Simulation summary

formula & space group & system & theory & remark & ²⁷Al isotropic hyperfine coupling constant [MHz] & ²⁷Al dipolar hyperfine coupling b (A$_∥$ = a$_{iso}$ + 2b) [MHz] \\
\hline
wurtzite aluminum nitride & P6$_3$mc & substitutional Ni impurity at the Al site (NiAl), charge -2, spin 1/2, about Cs symmetry, nucleus: Al with 4 N at 1.82 to 1.93 Å, 3.05 Å from the atom with the most spin & r²SCAN on HSE06 geometries & the isotropic part lacks core polarization & -3.84 & 0.79 \\